First-principles data

Ta5Mn4Ru (space group P4/mmm) was studied in DFT (r2SCAN), where its states at Fermi level with spin-orbit coupling equals 0.26 per eV per atom and its cohesive energy with spin-orbit coupling equals 5.86 eV/atom.

Ir$_2$CoNb (space group #38) was studied in DFT (r2SCAN), where its states at Fermi level with spin-orbit coupling equals 0.41 per eV per atom and its cohesive energy with spin-orbit coupling equals 6.42 eV/atom.

PtCo$_3$ (space group #44) was studied in DFT (r2SCAN), where its states at Fermi level with spin-orbit coupling equals 0.79 per eV per atom and its cohesive energy with spin-orbit coupling equals 4.79 eV/atom.

Within DFT (r2SCAN), Sc$_4$AsPTe$_2$ (space group #10) is found to have a states at Fermi level with spin-orbit coupling of 0.46 per eV per atom.

Within DFT (r2SCAN), Ir$_4$Ca$_3$Ge$_4$ (space group #71) is found to have a states at Fermi level with spin-orbit coupling of 0.40 per eV per atom.

Within DFT (r2SCAN), SnCu$_5$P (space group #123) is found to have a states at Fermi level with spin-orbit coupling of 0.25 per eV per atom.

Within DFT (r2SCAN), Ga$_5$IrRh$_4$ (space group #123) is found to have a states at Fermi level with spin-orbit coupling of 0.31 per eV per atom.

Within DFT (r2SCAN), InAuPtLa (space group #216) is found to have a states at Fermi level with spin-orbit coupling of 0.55 per eV per atom.

Within DFT (r2SCAN), Sn$_3$Pt$_{12}$Sc (space group #123) is found to have a states at Fermi level with spin-orbit coupling of 0.42 per eV per atom.

Ir$_2$Ni (space group #12) was studied in DFT (r2SCAN), where its states at Fermi level with spin-orbit coupling equals 1.24 per eV per atom and its cohesive energy with spin-orbit coupling equals 5.73 eV/atom.

Gd2Co2I (space group P-6m2) was studied in DFT (r2SCAN), where its states at Fermi level with spin-orbit coupling equals 1.16 per eV per atom.

Within DFT (r2SCAN), In$_3$PtY$_4$ (space group #123) is found to have a states at Fermi level with spin-orbit coupling of 0.52 per eV per atom.

In$_2$Zn$_2$Au$_3$ (space group #12) was studied in DFT (r2SCAN), where its states at Fermi level with spin-orbit coupling equals 0.30 per eV per atom.

AuNb$_2$Hf$_2$ (space group #139) was studied in DFT (r2SCAN), where its states at Fermi level with spin-orbit coupling equals 0.75 per eV per atom.

Within DFT (r2SCAN), SnIn$_2$Au$_3$ (space group #71) is found to have a states at Fermi level with spin-orbit coupling of 0.36 per eV per atom.

Hg$_2$Ba$_5$Sb$_4$O$_2$ (space group #12) was studied in r2SCAN+rVV10, where its states at Fermi level with spin-orbit coupling equals 0.09 per eV per atom.